DFT results

With PBEsol, we obtain for LaMoN3 in P21/m, monoclinic a formation energy of -0.96 eV per atom.
Calculations on Sc2HfWO in P4/mmm, tetragonal with HSE06 (remark: doubtful: it includes the strain energy of another functional's geometry) yield a formation energy of -1.03 eV per atom.
With HSE06, we obtain for Sc2TiGeC in P4/mmm, tetragonal a formation energy of -0.76 eV per atom.
With r2SCAN, we obtain for Ti2Pt2NiCuAl2 in P-4m2, tetragonal a formation energy of -0.81 eV per atom.
Calculations on Ba2Hg3Ga in Pmm2, orthorhombic with PET-OMat-S (machine-learned potential) (remark: doubtful: it relaxed to a cell whose proportions differ from the given one's by over 8%) yield a formation energy of -0.46 eV per atom.
With HSE06, we obtain for BiGaO3 in R3c, rhombohedral (remark: doubtful: it includes the strain energy of another functional's geometry) a formation energy of -1.52 eV per atom.
Calculations on Mg2Zn4SeTe5 in P3m1 with PBEsol yield a formation energy of -0.55 eV per atom.
Calculations on ordered Ga0.5Al1.5BP3 in P3m1, trigonal with PET-OMAD-S (machine-learned potential) yield a formation energy of -0.28 eV per atom.